Simulation summary

Co2PtFe4 (I4mm) by DFT-r2SCAN → total magnetic moment per atom 2.2 Bohr magnetons per atom
PtU (Cmcm), (001)-plane biaxial strain: +1.2% by TM (remark: doubtful: a label or description may not fit the structure that was computed) → highest spin moment of any atom 1.166 μ_B
Pd$_6$Si (P4/mmm), P = 6 GPa by DFT (LDA) → D(E) averaged from about 0.2 eV below to about 0.2 eV above E$_F$ 0.578 states/eV per atom
TaSrNO$_2$ (P4mm) by DFT-HSE06 → volume 13 Å³ per atom
Sc$_2$KBr$_6$ (P$\bar{3}$1m) by rSCAN (remark: doubtful: it includes the strain energy of another functional's geometry) → formation energy per atom -2.0 eV/atom
Cr5Pb (Cmmm) by SCAN → D(E) averaged from about 0.2 eV below to about 0.2 eV above E$_F$ 0.591 states/eV per atom
KSbI$_4$ (C2/m) by rev-vdW-DF2 (remark: doubtful) → average electron effective mass 0.64 m0
BAlN$_2$ (Pca2$_1$), (001)-plane biaxial strain: +1.5% by HSE06@PBE → theoretical direct band gap 5.739 eV
BiInAu$_2$Ni (P3m1) by DFT-r2SCAN → theoretical density 11.38 g cm⁻³, mean nearest-neighbor separation 2.612 angstrom, cell length a 4.456 angstrom, unit-cell parameter c 13.18 angstrom, avg. 1NN shell distance (Ni site) 2.746 angstrom
corundum-type Ta$_2$Mg$_4$O$_9$, (11$\bar{2}$0)-plane biaxial strain: +1% by DFT-PBEsol → average electron effective mass 1.18 m0
Yb$_2$CN$_2$Cl$_2$ (C2/m) by optB86b-vdW+U+SOC (remark: 4f levels left out) → hole effective mass (harmonic mean over directions) 1.422 m0
MnFe3PtPd (Pmm2) by DFT (LDA) (remark: doubtful) → D(E) averaged from about 0.2 eV below to about 0.2 eV above E$_F$ 1.066 states/eV per atom, spin polarization near E$_F$ -15.27 %, highest spin moment of any atom 2.646 μ_B, magnetocrystalline anisotropy energy (positive for an easy axis) 0.068 meV per atom, K$_u$ 0.917 MJ/m³, orbital moment m$_{orb}$ of the most strongly magnetic element 0.060 μ_B